{"formula": "Fe2 Ni2 Pd5 Si1", "sg": "P4/mmm, #123", "xc": "PET-OMat-S (machine-learned potential)", "enthalpy of formation [eV/atom]": -0.1}
{"formula": "Al1 Ga1 In6 N8", "sg": "P3m1, #156", "case": "+2.4% biaxial strain in the (0001) plane, other dimensions held", "xc": "DFT (PBEsol)", "remark": "doubtful: the gap is so narrow that the bands may be inverted", "directionally averaged hole effective mass (harmonic mean) [m_e]": 0.105}